rhombohedral YLuO3(11-20) (R3c), film thickness 8.5 Å by GGA-PBEsol -> theoretical band gap 3.25 eV
CuZn2WO6 (P1), neutral O vacancy (site 5 of 6), 30-atom cell by r²SCAN -> mean outward shift of the defect site's first shell of neighbours 0.285 Å, largest shift of a host atom 0.937 Å
hexagonal CrIr2 (P-62m), Ir_Cr (q = 0) center (site 2 of 2), 27-atom simulation cell by GGA-PBEsol -> density of states within about 0.4 eV of the Fermi level 0.925 states/eV per atom
tetragonal MnFeGa(110) (I4mm), film thickness 3.7 Å by GGA-PBEsol -> mean distance to the nearest neighbour 2.445 Å, distance between the film's outermost nuclei 2.600 Å, shortest distance between two atoms 2.384 Å